DFT results

At the DFT-r2SCAN level, Ti4P3 on AlGaN2(0001) shows an energy per unit interface area of 0.29 J m-2.
At the DFT-r2SCAN level, WNi4 on AlGaN2(10-10) shows an energy per unit interface area of 2.12 J m-2.
According to DFT-r2SCAN, RuO2 on c-BN(110) has an energy per unit interface area of -0.88 J m-2.
According to DFT-r2SCAN, Ca5Sb3 on Si(110) has an energy per unit interface area of 0.58 J m-2.
According to DFT-r2SCAN, Cd on Ga2AsSb(001) has an energy per unit interface area of 0.47 J m-2.
According to DFT-r2SCAN, Ru2Si on H-terminated diamond(111) has an energy per unit interface area of 0.65 J m-2.
According to DFT-r2SCAN, Zr2Rh on AlGaAs2(001) has an energy per unit interface area of -0.25 J m-2.
At the DFT-r2SCAN level, TaMoN on β-Ga2O3(100) shows an energy per unit interface area of -1.94 J m-2.